DFT results

| crystal | symmetry | method | calculated Eg [eV] |
|---|---|---|---|
| magnesium metaborate | I422, tetragonal | HSE06 | 7.59 |